Computed values

Q: What does HISS give for a Si vacancy with added 3 H near the interface of SiO2 on Si(001) (model 2) (2.7 Å into the Si from interface 1) (remark: one site in one model; includes a wider rearrangement of the stack; not checked against measurements)?
A: The Eb relative to 3 free H atoms (positive if bound), at fixed charge q = +1 is 9.24 eV, the Eb relative to 3 free H atoms (positive if bound), at fixed charge q = 0 is 9.21 eV, the Eb relative to 3 free H atoms (positive if bound), at fixed charge q = -1 is 8.50 eV, the binding energy relative to 3 free H atoms (positive if bound), Fermi level at the VBM of Si is 9.24 eV, the energy to remove 3 H atoms to the free-atom limit, Fermi level at the Si midgap is 9.21 eV and the Eb(3 H), free-atom reference, positive if bound, EF at EC(Si) is 8.60 eV.